First-principles data

r²SCAN gives Mo₈NbTa₃ [Immm] a width of hyperbolic range of 0.00 eV and a mean interband ε2 from 800 to 2500 nm of 38. r2SCAN+rVV10 predicts that AsBiHg [P3m1] has a width of hyperbolic range of 0.00 eV and a mean interband ε2 from 800 to 2500 nm of 30. r²SCAN predicts that Al₂MgPd₃ [P4/mmm] has a width of hyperbolic range of 0.00 eV and a mean interband ε2 from 800 to 2500 nm of 19. r2SCAN+rVV10 gives CuHfSnS3 [Pmma] a width of hyperbolic range of 1.10 eV and a mean interband ε2 from 800 to 2500 nm of 2.4. r²SCAN gives Cu3AgIn [C2/m] a width of hyperbolic range of 0.00 eV and a mean interband ε2 from 800 to 2500 nm of 56. r²SCAN predicts that Mo₄Ta₃V [P4/mmm] has a width of hyperbolic range of 0.00 eV and a mean interband ε2 from 800 to 2500 nm of 31. r²SCAN predicts that Ba2AgAu3In4 [P-4m2] has a width of hyperbolic range of 0.00 eV and a mean interband ε2 from 800 to 2500 nm of 31. r²SCAN predicts that BaGa₂Sn₄ [Cmmm] has a width of hyperbolic range of 0.00 eV and a mean interband ε2 from 800 to 2500 nm of 54. r²SCAN gives Y4MgAg3 [Pmmm] a width of hyperbolic range of 0.00 eV and a mean interband ε2 from 800 to 2500 nm of 32. r²SCAN predicts that Ga₃Pd₂Sc₂ [C2/m] has a width of hyperbolic range of 0.00 eV and a mean interband ε2 from 800 to 2500 nm of 40. r²SCAN gives MgNi₄Zn₃ [P4/mmm] a width of hyperbolic range of 0.00 eV and a mean interband ε2 from 800 to 2500 nm of 27. r²SCAN predicts that Ni₉TiZn₂ [P4/mmm] has a width of hyperbolic range of 0.00 eV and a mean interband ε2 from 800 to 2500 nm of 54.